- amorphous InGaZnO4 (cooled at 3 K/ps), O atom (neighbours Zn at 1.99 Å (which has 5 O), Zn at 2.03 Å (5 O), Zn at 2.06 Å (4 O), In at 2.19 Å (4 O); 3.07 Å from the defect) at an O vacancy holding one H (charge 0; as H on metal; the missing O was bonded to 1 In, 1 Ga and 1 Zn; nearest metals Ga at 2.0 Å, In at 2.0 Å, Zn at 2.1 Å, Zn at 2.8 Å and Ga at 3.0 Å): r²SCAN (remark: a learned potential made the glass; it may ionize in a larger cell; this form is never the stable one in HSE06) site-projected s spin magnetisation (PAW sphere) 0.008 electrons, p component of the local spin magnetization in the PAW sphere 0.047 electrons
- amorphous In-Ga-Zn-O (In:Ga:Zn = 4:1:1), O atom (neighbours Ga at 1.87 Å (which has 3 O), Zn at 2.00 Å (4 O), Ga at 2.03 Å (5 O), In at 2.25 Å (5 O); 2.85 Å from the defect) at an O vacancy (charge +1; the missing O was bonded to 1 In, 1 Ga and 2 Zn; nearest metals Ga at 1.8 Å, In at 2.3 Å, Zn at 2.3 Å, Zn at 2.5 Å and Zn at 3.4 Å): HSE06 on r2SCAN geometries (remark: a learned potential made the glass; it may ionize in a larger cell; this form is never the stable one in HSE06) site-projected s spin magnetisation (PAW sphere) 0.006 electrons, p component of the local spin magnetization in the PAW sphere 0.048 electrons
- amorphous In-Ga-Zn-O (In:Ga:Zn = 1:3:6), Zn atom (neighbours O at 1.92, 1.96, 1.97 and 1.98 Å; nearest metal Zn at 2.97 Å; 4.26 Å from the defect) at interstitial H (charge 0; as H on metal; nearest metals Ga at 1.8 Å, Ga at 2.5 Å, Zn at 2.7 Å, Zn at 3.1 Å and Zn at 3.3 Å): r²SCAN (remark: a learned potential made the glass; this form is never the stable one in HSE06) site-projected s spin magnetisation (PAW sphere) -0.002 electrons, p component of the local spin magnetization in the PAW sphere 0.004 electrons, on-site d spin population (PAW sphere) 0.019 electrons
- amorphous In-Ga-Zn oxide (In:Ga:Zn = 1:1:2), In atom (neighbours O at 2.11, 2.14, 2.16, 2.21, 2.27 and 2.29 Å; nearest metal Zn at 2.85 Å; 3.87 Å from the defect) at interstitial H (charge 0; as H on metal; nearest metals Zn at 1.7 Å, Zn at 2.3 Å, In at 2.7 Å, Ga at 2.7 Å and Zn at 3.0 Å): LAK on r2SCAN geometries (remark: a learned potential made the glass; this form is never the stable one in HSE06) site-projected s spin magnetisation (PAW sphere) -0.001 electrons, p component of the local spin magnetization in the PAW sphere -0.001 electrons, on-site d spin population (PAW sphere) 0.001 electrons
- amorphous In-Ga-Zn-O (In:Ga:Zn = 1:3:2), Zn atom (neighbours O at 1.96, 1.96, 1.98 and 2.10 Å; H at 1.79 Å; nearest metal Zn at 2.96 Å; 1.79 Å from the defect) at interstitial H (charge 0; as H on metal; nearest metals Zn at 1.8 Å, Ga at 1.9 Å, Ga at 2.8 Å, Ga at 2.8 Å and Zn at 3.1 Å): r²SCAN (remark: a learned potential made the glass; this form is never the stable one in HSE06) site-projected s spin magnetisation (PAW sphere) -0.011 electrons, p component of the local spin magnetization in the PAW sphere -0.003 electrons, on-site d spin population (PAW sphere) 0.067 electrons
- amorphous In-Ga-Zn-O (In:Ga:Zn = 1:1:4), O atom (neighbours Zn at 1.93 Å (which has 4 O), Zn at 1.93 Å (4 O), Zn at 1.94 Å (3 O); 2.42 Å from the defect) at interstitial H (charge 0; as H on metal; nearest metals Zn at 1.8 Å, Zn at 1.8 Å, Ga at 3.1 Å, In at 3.1 Å and Zn at 3.2 Å): HSE06 on r2SCAN geometries (remark: a learned potential made the glass; the structure isn't a minimum in HSE06; this form is never the stable one in HSE06) site-projected s spin magnetisation (PAW sphere) 0.005 electrons, p component of the local spin magnetization in the PAW sphere 0.144 electrons
- amorphous Ga-Zn oxide (Ga:Zn = 1:1), Ga atom (neighbours O at 1.86, 1.86 and 1.94 Å; nearest metal Ga at 3.07 Å; 1.73 Å from the defect) with the most spin in its sphere at an O vacancy (charge +1; the missing O was bonded to 2 Ga and 1 Zn; nearest metals Ga at 1.7 Å, Ga at 2.9 Å, Zn at 3.0 Å, Ga at 3.0 Å and Ga at 3.7 Å): r²SCAN (remark: a learned potential made the glass; this form is never the stable one in HSE06) site-projected s spin magnetisation (PAW sphere) 0.179 electrons, p component of the local spin magnetization in the PAW sphere 0.136 electrons, on-site d spin population (PAW sphere) -0.002 electrons
- amorphous InZnO_x (In/Zn = 1/2), O atom (neighbours Zn at 2.00 Å (which has 4 O), Zn at 2.06 Å (5 O), In at 2.13 Å (5 O), In at 2.19 Å (6 O); H at 2.25 Å; 2.24 Å from the defect) at interstitial H (charge 0; as H on metal; nearest metals Zn at 1.8 Å, Zn at 1.8 Å, Zn at 1.9 Å, Zn at 2.8 Å and In at 3.2 Å): LAK on r2SCAN geometries (remark: a learned potential made the glass; this form is never the stable one in HSE06) site-projected s spin magnetisation (PAW sphere) 0.005 electrons, p component of the local spin magnetization in the PAW sphere 0.094 electrons
- amorphous In-Ga-Zn-O (In:Ga:Zn = 2:1:2), O atom (neighbours Ga at 1.86 Å (which has 4 O), Zn at 2.04 Å (4 O), In at 2.21 Å (5 O), In at 2.61 Å (4 O); 4.44 Å from the defect) at an O vacancy holding one H (charge 0; as H on metal; the missing O was bonded to 1 In, 1 Ga and 1 Zn; nearest metals Ga at 1.8 Å, Zn at 1.9 Å, In at 2.7 Å, Zn at 3.0 Å and Zn at 3.3 Å): LAK on r2SCAN geometries (remark: a learned potential made the glass; it may ionize in a larger cell; this form is never the stable one in HSE06) site-projected s spin magnetisation (PAW sphere) 0.012 electrons, p component of the local spin magnetization in the PAW sphere 0.041 electrons
- amorphous In-Ga-Zn oxide (In:Ga:Zn = 2:3:1), Ga atom (neighbours O at 1.88, 1.89 and 1.90 Å; nearest metal Ga at 3.02 Å; 2.08 Å from the defect) with the most spin in its sphere at an O vacancy holding two H (charge +1; as H2; the missing O was bonded to 1 In, 2 Ga and 1 Zn; nearest metals Ga at 2.1 Å, Ga at 2.3 Å, In at 2.4 Å, Zn at 2.8 Å and Ga at 3.4 Å): HSE06 on r2SCAN geometries (remark: a learned potential made the glass; this form is never the stable one in HSE06) site-projected s spin magnetisation (PAW sphere) 0.128 electrons, p component of the local spin magnetization in the PAW sphere 0.109 electrons, on-site d spin population (PAW sphere) 0.006 electrons
- amorphous GaZnO_x (Ga/Zn = 2/1), O atom (neighbours Ga at 1.90 Å (which has 4 O), Ga at 1.90 Å (4 O), Ga at 1.95 Å (3 O); 2.99 Å from the defect) at an O vacancy (charge +1; the missing O was bonded to 2 Ga and 1 Zn; nearest metals Ga at 1.5 Å, Zn at 2.3 Å, Ga at 2.4 Å, Ga at 3.0 Å and Ga at 3.1 Å): r²SCAN (remark: a learned potential made the glass; this form is never the stable one in HSE06) site-projected s spin magnetisation (PAW sphere) 0.008 electrons, p component of the local spin magnetization in the PAW sphere 0.050 electrons
- amorphous In-Ga-Zn-O (In:Ga:Zn = 1:4:1), Ga atom (neighbours O at 1.91, 1.92, 1.94, 1.99, 2.11 and 2.26 Å; nearest metal Ga at 3.08 Å; 4.85 Å from the defect) at an O vacancy (charge +1; the missing O was bonded to 1 In, 2 Ga and 1 Zn; nearest metals Ga at 1.7 Å, Zn at 2.0 Å, Ga at 2.3 Å, In at 2.4 Å and Ga at 3.5 Å): r²SCAN (remark: a learned potential made the glass; this form is never the stable one in HSE06) site-projected s spin magnetisation (PAW sphere) 0.002 electrons, p component of the local spin magnetization in the PAW sphere 0.001 electrons, on-site d spin population (PAW sphere) 0.001 electrons
- amorphous GaZnO_x (Ga/Zn = 5/1), O atom (neighbours Ga at 1.86 Å (which has 4 O), Ga at 1.88 Å (4 O), Zn at 1.97 Å (4 O); H at 2.27 Å; 2.27 Å from the defect) at interstitial H (charge 0; as H on metal; nearest metals Zn at 1.8 Å, Zn at 2.3 Å, Ga at 2.5 Å, Ga at 2.9 Å and Ga at 3.1 Å): r²SCAN (remark: a learned potential made the glass; this form is never the stable one in HSE06) site-projected s spin magnetisation (PAW sphere) 0.006 electrons, p component of the local spin magnetization in the PAW sphere 0.097 electrons
- amorphous In-Ga-Zn-O (In:Ga:Zn = 5:1:6), In atom (neighbours O at 2.08, 2.10, 2.18 and 2.35 Å; H at 1.78 Å; nearest metal Zn at 3.07 Å; 1.78 Å from the defect) at an O vacancy holding one H (charge 0; as H on metal; the missing O was bonded to 2 In and 2 Zn; nearest metals In at 2.0 Å, Zn at 2.0 Å, In at 2.2 Å, Zn at 2.7 Å and Ga at 3.6 Å): HSE06 on r2SCAN geometries (remark: a learned potential made the glass; this form is never the stable one in HSE06) site-projected s spin magnetisation (PAW sphere) -0.003 electrons, p component of the local spin magnetization in the PAW sphere 0.006 electrons, on-site d spin population (PAW sphere) 0.007 electrons
- amorphous In-Ga-Zn oxide (In:Ga:Zn = 1:2:1), Ga atom (neighbours O at 1.84, 1.87 and 1.95 Å; nearest metal Zn at 2.94 Å; 1.9 Å from the defect) with the most spin in its sphere at an O vacancy (charge +1; the missing O was bonded to 3 Ga; nearest metals Ga at 1.8 Å, Ga at 1.9 Å, Ga at 2.1 Å, Zn at 2.7 Å and Ga at 3.6 Å): r²SCAN (remark: a learned potential made the glass; this form is never the stable one in HSE06) site-projected s spin magnetisation (PAW sphere) 0.139 electrons, p component of the local spin magnetization in the PAW sphere 0.126 electrons, on-site d spin population (PAW sphere) 0.006 electrons
- amorphous Ga2O3, O atom (neighbours Ga at 1.87 Å (which has 4 O), Ga at 1.98 Å (5 O), Ga at 2.10 Å (6 O); 3.21 Å from the defect) at an O vacancy (charge +1; the missing O was bonded to 3 Ga; nearest metals Ga at 1.9 Å, Ga at 2.4 Å, Ga at 3.0 Å, Ga at 3.2 Å and Ga at 3.7 Å): LAK on r2SCAN geometries (remark: a learned potential made the glass; this form is never the stable one in HSE06) site-projected s spin magnetisation (PAW sphere) 0.006 electrons, p component of the local spin magnetization in the PAW sphere 0.047 electrons